Simulation summary

Within harmonic transition-state theory on r²SCAN+rVV10//rev-vdW-DF2, the reaction AlH(CH3)2Cl* + Cu* → Al(CH3)2Cl* + CuH* on Al-terminated θ-CuAl2(001) (remark: the same calculation in rev-vdW-DF2 missed its lab check on barriers) is found to have a log10 of the backward rate constant in s⁻¹ (300 °C, per site at unit coverages) of 10.2. SiCl2I2(a) → SiCl2I(a) + I(a) on the Si-terminated (112) face of the tetragonal polymorph of MoSi2 was studied in harmonic transition-state theory on r²SCAN+rVV10//rev-vdW-DF2 (remark: the same calculation in rev-vdW-DF2 missed its lab check on barriers), where its log10 of the backward rate constant in s⁻¹ (300 °C, per site at unit coverages) equals -2.5 and its log10 of the reaction probability per collision from the gas (300 °C) equals -0.1. the fragmentation of Ru(CH3CH(CH2)CH3)Cl3 into RuCl3 and CH3CH(CH2)CH3 (all adsorbed) on the aluminum-terminated (100) facet of RuAl was studied in harmonic transition-state theory on r²SCAN+rVV10//rev-vdW-DF2 (remark: the same calculation in rev-vdW-DF2 missed its lab check on barriers; a bond is so stretched that an adsorbate may be little more than its pieces), where its log10 of the backward rate constant in s⁻¹ (300 °C, per site at unit coverages) equals 4.1. Within harmonic transition-state theory on RPBE//rev-vdW-DF2, AlH(CH3)2I(ads) + TiI3(ads) → Ti(CH3)I3(ads) + AlH(CH3)I(ads) on Al-terminated γ-TiAl(110) (remark: may include the slab's own magnetism; only an estimate, as no saddle converged) is found to have a log10 of the backward rate constant in s⁻¹ (300 °C, per site at unit coverages) of 7.0.